Computed values

Mn$_{3}$Ni$_{2}$Si [Fd-3m], biaxial ε$_{∥}$ = +1.5%, (001) plane; PBEsol; calculated density: 6.961 g/cm³; average nearest-neighbour interatomic distance: 2.378 Å; minimum first-shell coordination distance d$_{min}$ of Si: 2.290 Å; maximum first-shell Si–neighbour separation r$_{max}$: 2.319 Å; ε$_{⊥}$ (normal to the (001) plane): -1.051 %
TiNbN$_{2}$ [P4/mmm]; PBEsol; calculated density: 7.053 g/cm³; average nearest-neighbour interatomic distance: 2.148 Å; cell length a: 3.041 Å; length of lattice vector c: 4.296 Å; ⟨d⟩ from the Ti site to its 6 NNs: 2.150 Å
Hf$_{2}$Ti$_{2}$AlN$_{5}$ [Imm2]; PBEsol; calculated density: 9.023 g/cm³; average nearest-neighbour interatomic distance: 2.113 Å; cell length a: 3.046 Å; cell parameter along the b axis: 4.345 Å; length of lattice vector c: 15.29 Å; ⟨d⟩ from the Al site to its 6 NNs: 2.097 Å
AgInSSe [Cc]; PBEsol; calculated density: 5.439 g/cm³; average nearest-neighbour interatomic distance: 2.511 Å; cell length a: 8.380 Å; cell parameter along the b axis: 8.394 Å; length of lattice vector c: 7.116 Å; interaxial angle β in the conventional cell: 125.5 degrees
Sr$_{2}$Hg$_{2}$CTe [P-6]; PBE; calculated density: 7.225 g/cm³; average nearest-neighbour interatomic distance: 2.907 Å; cell length a: 8.014 Å; length of lattice vector c: 8.876 Å; ⟨d⟩ from the Sr site to its 10 NNs: 3.396 Å
In [I4/mmm]; PBE; calculated density: 6.929 g/cm³; average nearest-neighbour interatomic distance: 3.356 Å [observed: density = 7.31 g/cm³ (distorted ccp)]
A15 Nb$_{3}$Pt [Pm-3n], biaxial ε$_{∥}$ = +1%, (001) plane; r²SCAN; calculated density: 11.24 g/cm³; average nearest-neighbour interatomic distance: 2.665 Å; minimum first-shell coordination distance d$_{min}$ of Pt: 2.883 Å; maximum first-shell Pt–neighbour separation r$_{max}$: 2.917 Å; ε$_{⊥}$ (normal to the (001) plane): -0.581 % [observed: unstrained Nb3Pt (Pm-3n): density = 11.5 g/cm³]
Al$_{2}$SbBi [Pm], Pm-type order, 56% pairs of dissimilar atoms; PBEsol; calculated density: 5.220 g/cm³; average nearest-neighbour interatomic distance: 2.692 Å; cell length a: 7.657 Å; cell parameter along the b axis: 4.429 Å; length of lattice vector c: 10.83 Å; interaxial angle β in the conventional cell: 90.06 degrees